Compound & System & Theory & Remark & d33 [pm/V] & d31 [pm/V] & d15 [pm/V] & Effective piezoelectric coefficient d33,f of a clamped film along c [pm/V] \\
\hline
wurtzite GaN doped with 4.17% Yb on the cation sites & stress-free, Ga$_{46}$Yb$_{2}$N$_{48}$ SQS supercell, one configuration, monodomain & hybrid DFT (HSE06) & the same calculation in r2SCAN+rVV10 missed its lab check & 3.2 & -1.6 & -3.2 & 2.36 \\
GaN (wurtzite), Mg content 12.5% and Si content 12.5% of cation sites & stress-free, Ga$_{36}$Mg$_{6}$Si$_{6}$N$_{48}$ SQS supercell, one configuration, monodomain & hybrid DFT (HSE06) & the same calculation in r2SCAN+rVV10 missed its lab check & 3.1 & -1.5 & -3.0 & 2.32 \\